{"formula": "CaAu5Si2", "sg": "Immm", "xc": "GGA-PBEsol", "formation energy [eV/atom]": -0.35}
{"formula": "Pd2Ge3Si", "sg": "No. 39", "xc": "PET-OMat-S (machine-learned potential)", "formation energy [eV/atom]": -0.21}
{"formula": "SnAg5", "sg": "No. 155", "xc": "PET-OMat-S (machine-learned potential)", "formation energy [eV/atom]": -0.02}
{"formula": "Sc3Ir2Hg3", "sg": "P-62m", "xc": "MS-B86bl", "formation energy [eV/atom]": -0.62}
{"formula": "WZnO4", "sg": "No. 88", "xc": "GGA-PBEsol", "formation energy [eV/atom]": -1.86, "observed": "WZnO4 (P2/c): formation enthalpy -1235 kJ/mol, or -2.134 eV/atom (298 K)"}
{"formula": "Ir5Ta4Sb5", "sg": "No. 82", "xc": "HSE", "formation energy [eV/atom]": -0.71}
{"formula": "SrZnF4", "sg": "Cmcm", "xc": "r²SCAN", "formation energy [eV/atom]": -3.37}
{"formula": "Ni5Co2Fe5", "sg": "No. 12", "xc": "MACE-MPA-0 (machine-learned potential)", "formation energy [eV/atom]": -0.02}
{"formula": "Pt2SiGe2", "sg": "No. 160", "xc": "r²SCAN", "formation energy [eV/atom]": 0.06}
{"formula": "Rh2MgCa2", "sg": "No. 71", "xc": "LDA", "remark": "doubtful: it includes the strain energy of another functional's geometry", "formation energy [eV/atom]": -0.41}
{"formula": "Zn7BeSe7Te", "sg": "P3m1", "xc": "OFR2", "remark": "doubtful: it includes the strain energy of another functional's geometry", "formation energy [eV/atom]": -0.70}
{"formula": "MoWZn2N4", "sg": "No. 187", "xc": "SevenNet-0 (machine-learned potential)", "formation energy [eV/atom]": -0.20}
{"formula": "TaNbW4Mo2", "sg": "P-4m2", "xc": "AM05", "remark": "doubtful: it includes the strain energy of another functional's geometry", "formation energy [eV/atom]": -0.08}
{"formula": "NbBaN2O8", "sg": "No. 164", "xc": "r²SCAN", "formation energy [eV/atom]": -1.12}
{"formula": "GaCuBeS3", "sg": "No. 9", "xc": "MACE-MPA-0+D3(BJ) (machine-learned potential)", "formation energy [eV/atom]": -0.80}
{"formula": "Ga2Co2Y", "sg": "No. 139", "xc": "HSE", "remark": "doubtful: it includes the strain energy of another functional's geometry", "formation energy [eV/atom]": -0.24}
{"formula": "Sc3GaAl3N7", "sg": "R3m", "xc": "r²SCAN", "formation energy [eV/atom]": -1.54}
{"formula": "C11H20N2S3", "sg": "P1", "xc": "SevenNet-0+D3(BJ) (machine-learned potential)", "formation energy [eV/atom]": -0.18}
{"formula": "PtV3N", "sg": "No. 221", "xc": "BEEF-vdW", "formation energy [eV/atom]": -0.74}
{"formula": "yavapaiite-type ZrBaP2O8", "xc": "HSE", "formation energy [eV/atom]": -3.06}
{"formula": "Cd3SnSe4", "sg": "No. 139", "xc": "r²SCAN", "formation energy [eV/atom]": -0.58}
{"formula": "Ga2AgRh4Fe", "sg": "No. 123", "xc": "LDA", "remark": "doubtful: it includes the strain energy of another functional's geometry", "formation energy [eV/atom]": -0.29}
{"formula": "TaHf2Se4Te2", "sg": "No. 12", "xc": "r²SCAN+D3(BJ)", "formation energy [eV/atom]": -1.11}
{"formula": "GaCuOS", "sg": "No. 14", "xc": "MS2", "remark": "doubtful: it includes the strain energy of another functional's geometry", "formation energy [eV/atom]": -0.86}
{"formula": "FeNaAs2O6", "sg": "No. 146", "xc": "r²SCAN", "remark": "not the ground state", "formation energy [eV/atom]": -1.48}
{"formula": "SnPb3S4", "sg": "No. 221", "xc": "LDA", "formation energy [eV/atom]": -0.73}
{"formula": "AlCoSr2", "sg": "No. 160", "xc": "HSE", "formation energy [eV/atom]": 0.18}
{"formula": "W3RuC2N2", "sg": "No. 156", "xc": "rSCAN", "remark": "doubtful: it includes the strain energy of another functional's geometry", "formation energy [eV/atom]": -0.03}
{"formula": "AlRh3Ce2", "sg": "No. 166", "xc": "MACE-MPA-0 (machine-learned potential)", "formation energy [eV/atom]": -0.89}
{"formula": "Mg2BeCo5B2", "sg": "P4/mbm", "xc": "GGA-PBE", "formation energy [eV/atom]": -0.24}
{"formula": "Cr2Ti2CN3", "sg": "No. 35", "xc": "SCAN+rVV10", "remark": "doubtful: it includes the strain energy of another functional's geometry", "formation energy [eV/atom]": -1.23}
{"formula": "C2H8Cl2N4Te2Zn", "sg": "No. 2", "xc": "MACE-MPA-0+D3(BJ) (machine-learned potential)", "formation energy [eV/atom]": -0.41}